{"formula": "gas-phase reaction TaF4(OiPr) → TaF3(OiPr) + F", "xc": "PBE0-D3(BJ)", "reaction enthalpy for bond cleavage at 298 K [kJ mol⁻¹]": 570.9, "ΔrS(298 K, 1 bar) [J/(mol K)]": 139}
{"formula": "cubic TiSrO₃", "sg": "Pm3̄m", "case": "interstitial B atom (Bᵢ)", "xc": "r2SCAN with HSE06 band edges + a hydrogenic model with r2SCAN's band mass", "remark": "a lower state may be missing; the host's gap is unsure", "(2+/3+) CTL above the VBM [eV]": 3.32, "(2+/3+) CTL below the CBM [eV]": 0.01, "(+/2+) CTL above the VBM [eV]": 3.33, "(+/2+) CTL below the CBM [eV]": 0.00, "(0/+) CTL above the VBM [eV]": 3.33, "(0/+) CTL below the CBM [eV]": 0.00}
{"formula": "monoclinic (P21/c) ZrO2 with Gd on 6.25% of the cation sites and compensating vacancies on 1.56% of the O sites", "case": "clamped to the polar phase's (001) plane at -3% biaxial strain, in its own lowest orientation, one quasi-random Zr30Gd2O63 cell", "xc": "HSE06 on r2SCAN+rVV10 geometries", "remark": "not checked against measurements; the monoclinic phase is strongly distorted; 4f levels left out", "highest occupied level relative to that of the polar Pca2_1 film, aligned at the anions [eV]": -0.14, "anion-aligned conduction band edge, with the polar Pca21 film's conduction band edge as zero [eV]": -0.09}
{"formula": "wurtzite AlN with Ca on 8.33% of the cation sites and Hf on 8.33% of the cation sites", "case": "(0001) film at +3% biaxial strain, one quasi-random Al40Ca4Hf4N48 cell", "xc": "GGA-PBEsol", "remark": "the same calculation in r2SCAN+rVV10 missed its lab check", "k_t² [%]": 24.9}
{"formula": "clean Cu(100)", "case": "ordered monolayer of the alkyne C20H38 (R-C≡CH → RCC* + ½ H2, R = octadecyl), 3.94 molecules/nm², 1 per cell", "xc": "rev-vdW-DF2", "remark": "this kind of calculation missed its lab check; such tilts were far too large", "angle between the chain axis and the surface normal [°]": 47}
{"formula": "gas-phase dissociative electron attachment e⁻ + BCl2(NHtBu) → BCl(NHtBu)⁻ + Cl", "xc": "B2GP-PLYP-D3(BJ)//ωB97X-D3(BJ)", "remark": "not checked against measurements", "thermochemical threshold at 0 K [eV]": 4.49}
{"formula": "the gas-phase dissociative electron attachment e⁻ + WF3Cl2 → WF3Cl⁻ + Cl", "xc": "PBE0-D3(BJ)//ωB97X-D3(BJ)", "remark": "not checked against measurements", "thermochemical threshold at 0 K [eV]": 1.26}
{"formula": "near-interface O vacancy in Al₂O₃/4H-SiC(0001)", "case": "4.8 Å into amorphous Al₂O₃ from interface 1 (Si face, (0001), of 4H-SiC), site bonded to 4 Al", "xc": "HSE", "remark": "one site in one model; a metastable level; a lower structure may be missing; this method missed its lab check", "vertical transition level for charge +1 to +2 above the VBM of 4H-SiC [eV]": -0.02, "E_rel (q: +1 → +2, after the vertical transition) [eV]": 1.85, "ΔQ = (Σ mi ΔR_i²)^½ between charge states +2 and +1 [amu^½ Å]": 2.9}
{"formula": "polar orthorhombic (Pca21) Hf0.5Zr0.5O2 with Ce on 6.25% of the cation sites", "case": "clamped to the polar phase's (001) plane at -1% biaxial strain, in its own lowest orientation, one quasi-random Hf15Zr15Ce2O64 cell", "xc": "HSE06 on r2SCAN+rVV10 geometries", "remark": "not checked against measurements", "calculated band gap (counting any defect levels) [eV]": 4.1}
{"formula": "wurtzite GaN", "sg": "P63mc", "case": "interstitial F next to interstitial F, charge -1, spin 1/2, about Cs symmetry", "xc": "r2SCAN on HSE06 geometries", "summed spin population Σρ(F) [electrons]": 0.07, "summed spin population Σρ(Ga) [electrons]": -0.01, "summed spin population Σρ(N) [electrons]": 0.94}
{"formula": "AlF₃···N₂H₄ precursor complex on the gas-phase protolysis pathway to Al(NH₂NH)F₂ + HF", "case": "S = 0", "xc": "r2SCAN-D4//ωB97X-D3(BJ)", "remark": "not checked against measurements", "enthalpy change from the free reactants at 298 K [kJ mol⁻¹]": -174.7}
{"formula": "gas-phase dissociation SnMe2Br2 → SnMe2Br + Br", "xc": "B2GP-PLYP-D3(BJ)//ωB97X-D3(BJ)", "remark": "not checked against measurements", "bond strength (BDE, 0 K) [eV]": 3.47}
{"formula": "amorphous InGaZnO₄ quenched at 3 K/ps", "case": "O atom (neighbours Ga at 1.89 Å (which has 5 O), Ga at 2.04 Å (5 O), Zn at 2.10 Å (4 O), In at 2.23 Å (6 O)), defect-free, melt-quenched sample 3, broadened by 1 eV, energy scale aligned to the experimental peak of ZnO", "xc": "LAK with a full core hole on r2SCAN geometries", "remark": "not checked against measurements; a learned potential made the glass", "O K-edge XAS peak cross-section (1st of 2 peaks) [Mb]": 1.25, "oxygen K-edge photoabsorption cross section at peak 2 of 2 [Mb]": 0.74}
{"formula": "Ni(111) with an adatom", "case": "reaction Ni(hfac)* + Hhfac(g) → Ni(hfac)2* + 0.5 H2(g) at the added Ni atom (originally bonded to 3 Ni), 1.30 nm² cell", "xc": "r2SCAN+rVV10", "remark": "not checked against measurements; crowded by its periodic images", "reaction energy of ligand uptake [eV]": -2.76}
{"formula": "Si-Ge scission by HO₂⁻(aq) (no O-O scission in the anion, SiGe modeled as the cluster Si(GeH₃)(OH)₂-GeH₃)", "case": "3 added explicit waters, c(etchant) = 1 mol/L, along the associative path", "xc": "LC-ωPBE-D3(BJ)/SMD//B3LYP-D4", "remark": "this method missed its lab check; ωB97M-V's barriers for Ge and SiGe are far above those from measured etch rates", "overall free-energy barrier ΔG‡ (25 °C, largest climb from the reactants or any earlier minimum) [kJ mol⁻¹]": 43.7, "log₁₀(k_TST/s⁻¹) per bond (25 °C, [etchant] = 1 M)": 5.1}
{"formula": "tantalum phosphide (TaP)", "sg": "I4₁md", "case": "slip along [11̄0] on the (001) plane, slip between atomic layers separated by 1.90 Å", "xc": "RPBE on r2SCAN geometries", "remark": "not checked against measurements", "unstable SFE with out-of-plane relaxation only [mJ/m²]": 1722}
{"formula": "Ge-Ge bond oxidation by aqueous H₂O₂ in wet etching of germanium (modeled as a GeF₃-GeH₃ cluster)", "case": "reactants plus 3 explicit H2O, etchant conc. 1 M, multistep oxidative route", "xc": "ωB97M-V/SMD//B3LYP-D4", "remark": "this method missed its lab check; the change with temperature is unreliable; B3LYP-D4 and ωB97M-V disagree, so the saddle may be misplaced; ωB97M-V's barriers for Ge and SiGe are far above those from measured etch rates", "overall free-energy barrier ΔG‡ (80 °C, largest climb from the reactants or any earlier minimum) [kJ mol⁻¹]": 97.8, "log₁₀(k_TST/s⁻¹) per bond (80 °C, [etchant] = 1 M)": -1.6}
{"formula": "adatom of silicon on the Si-terminated (010) facet of TiSi₂ (C49)", "case": "most stable bulk-truncated termination", "xc": "RPBE + transition-state theory with r2SCAN vibrations", "remark": "the same calculation in r2SCAN missed its lab check on pure metals' adatoms; this ideal face wouldn't be stable in equilibrium", "log10 of the [100]-direction defect diffusion coefficient in cm²/s at 300 °C": -9.4}
{"formula": "WSi2", "sg": "I4/mmm", "case": "slip by [100] on (011), between atomic planes 1.00 Å apart, under 3% tensile strain along the plane's normal, counting the work against that constant stress", "xc": "r²SCAN", "slip vector magnitude [Å]": 3.211}
{"formula": "gaseous MoCl5(NMe3)", "case": "name: pentachloro(trimethylamine)molybdenum", "xc": "ωB97X-D3(BJ)", "ZPVE [eV]": 3.609}
{"formula": "intermetallic PtAl", "sg": "P2₁3", "case": "Pt monovacancy (V_Pt)", "xc": "PBEsol + transition-state theory with r2SCAN vibrations", "remark": "the same calculation in r2SCAN missed its lab check on diffusion in compounds", "log10(D_defect / cm² s⁻¹) at 300 °C": -21.8}
{"formula": "h-BN", "sg": "P6₃/mmc", "case": "Ba-for-B substitution (Ba_B), dopant-favourable growth limit, (Δμ_Ba, Δμ_B) = (-1.22, -1.77) eV with respect to the elements", "xc": "r2SCAN+rVV10 with HSE06 band edges", "remark": "not converged with the cell's size; not checked against measurements", "E_form at the VBM (q = -1) [eV]": 8.64, "E_form at the VBM (q = -2) [eV]": 14.85, "formation energy ΔEf with the Fermi level at the center of the bandgap [eV]": 5.88}
{"formula": "magnesium oxide (MgO)", "case": "As-for-O substitution (As_O), defect charge +1, spin magnetic moment 2 μB", "xc": "HSE", "arsenic–magnesium distance for the 6 closest magnesium neighbors [Å]": 2.33, "As–Mg stretching force constant for the 6 nearest Mg neighbors [eV/Å²]": 9.7}
{"formula": "dissociation of adsorbed AlCl₂F into AlClF* and Cl* on Al-terminated Al₃Ti(110)", "xc": "optB88-vdW//rev-vdW-DF2", "remark": "this method puts whole depositions too far uphill", "ΔEr (each adsorbed species calculated separately) [eV]": 0.30}